- tetragonal Hf4NbN4 (I4/m, No. 87): PET-OMAD-S (machine-learned potential) lowest optical phonon at the zone centre (negative if imaginary) 118.5 cm⁻¹
- tetragonal VIr2Zn (P4/mmm, No. 123): PBEsol lowest optical phonon at the zone centre (negative if imaginary) 88.16 cm⁻¹
- orthorhombic TaNb2VN4 (Pmm2, No. 25), pressurized to 3 GPa: PBEsol lowest optical phonon at the zone centre (negative if imaginary) 186.9 cm⁻¹
- monoclinic Ta5Pd (C2/m, No. 12): PET-OMAD-S (machine-learned potential) lowest optical phonon at the zone centre (negative if imaginary) 91.59 cm⁻¹
- tetragonal AgGaGeSe4 (I-4, No. 82): MACE-MPA-0 (machine-learned potential) lowest optical phonon at the zone centre (negative if imaginary) 46.34 cm⁻¹
- C28H20N2O4 (C2/c), at 3 GPa: r²SCAN+D3(BJ) lowest optical phonon at the zone centre (negative if imaginary) 44.88 cm⁻¹
- orthorhombic MoCo5 (Cmmm, No. 65): PET-OMat-S (machine-learned potential) lowest optical phonon at the zone centre (negative if imaginary) 157.9 cm⁻¹
- monoclinic Fe2V2O7 (C2/c, No. 15): PET-OMat-S (machine-learned potential) lowest optical phonon at the zone centre (negative if imaginary) 77.14 cm⁻¹
- triclinic C4H12Br6O4Ta2 (P-1, No. 2), pressurized to 1 GPa: HSE06+D3(BJ) lowest optical phonon at the zone centre (negative if imaginary) 31.90 cm⁻¹
- cubic LiZrCu4 (F-43m, No. 216): PET-OMAD-S (machine-learned potential) lowest optical phonon at the zone centre (negative if imaginary) 107.7 cm⁻¹
- C26H17F2NO4 (P-1): SevenNet-0+D3(BJ) (machine-learned potential) (remark: doubtful: the cell isn't fully relaxed) lowest optical phonon at the zone centre (negative if imaginary) 32.78 cm⁻¹
- orthorhombic In4AlP2Sb3 (Imm2, No. 44): PET-MAD-S 1.6 (machine-learned potential) lowest optical phonon at the zone centre (negative if imaginary) 34.58 cm⁻¹
- monoclinic Co2Pt2Ni3 (C2/m, No. 12): PBEsol lowest optical phonon at the zone centre (negative if imaginary) 107.2 cm⁻¹
- tetragonal Li3RhO4 (I4/mmm, No. 139): MACE-MPA-0 (machine-learned potential) lowest optical phonon at the zone centre (negative if imaginary) -181.9 cm⁻¹
- ScTiFe2C (P4/mmm): PET-OMat-S (machine-learned potential) lowest optical phonon at the zone centre (negative if imaginary) 104.9 cm⁻¹
- tetragonal Au3Ni5 (I-4m2, No. 119): MACE-MPA-0 (machine-learned potential) lowest optical phonon at the zone centre (negative if imaginary) 76.41 cm⁻¹
- tetragonal Pt2NiSn (P4/mmm, No. 123): HSE06 lowest optical phonon at the zone centre (negative if imaginary) 85.82 cm⁻¹
- tetragonal C8H32N4O16P4 (I-4, No. 82): rVV10 lowest optical phonon at the zone centre (negative if imaginary) 51.39 cm⁻¹
- RbScHf2O6 (P4/mmm), on the lattice of RbAlHf2O6: PBEsol lowest optical phonon at the zone centre (negative if imaginary) -190.6 cm⁻¹, mean electronic relative permittivity 4.580, long-wavelength refractive index (mean over directions) 2.140
- orthorhombic RbAg3F6 (Cmmm, No. 65): PET-MAD-S 1.6 (machine-learned potential) lowest optical phonon at the zone centre (negative if imaginary) -139.5 cm⁻¹
- RbKBrI (P4/mmm): LDA lowest optical phonon at the zone centre (negative if imaginary) 26.88 cm⁻¹
- cubic Mg2NiAg (Fm-3m, No. 225): EAM (force field) lowest optical phonon at the zone centre (negative if imaginary) 117.6 cm⁻¹
- SnTiS2Se2, nanosheet: PBEsol lowest optical phonon at the zone centre (negative if imaginary) 26.06 cm⁻¹
- rhombohedral La2TeS (R-3m, No. 166): PET-OMat-S (machine-learned potential) lowest optical phonon at the zone centre (negative if imaginary) 100.6 cm⁻¹
- tetragonal InAl2BSb4 (P-4m2, No. 115): PET-OMat-S (machine-learned potential) lowest optical phonon at the zone centre (negative if imaginary) 37.96 cm⁻¹
- Cd2Al2O5 (R3m): MACE-MPA-0 (machine-learned potential) lowest optical phonon at the zone centre (negative if imaginary) 51.66 cm⁻¹
- tetragonal CaAg2SnSe4 (I-42m, No. 121): PET-OMAD-S (machine-learned potential) lowest optical phonon at the zone centre (negative if imaginary) 21.60 cm⁻¹
- orthorhombic Ag2Cu7 (Immm, No. 71): r2SCAN lowest optical phonon at the zone centre (negative if imaginary) 57.10 cm⁻¹
- tetragonal ErMoO4 (I41/amd, No. 141): MACE-MPA-0 (machine-learned potential) lowest optical phonon at the zone centre (negative if imaginary) 46.65 cm⁻¹
- tetragonal LiCu8 (I4/mmm, No. 139): PBEsol lowest optical phonon at the zone centre (negative if imaginary) 143.5 cm⁻¹
- orthorhombic Hf15Co (Cmmm, No. 65): SevenNet-0 (machine-learned potential) lowest optical phonon at the zone centre (negative if imaginary) -69.65 cm⁻¹
- C2HgN2Te2 (C2/m): LDA lowest optical phonon at the zone centre (negative if imaginary) -47.49 cm⁻¹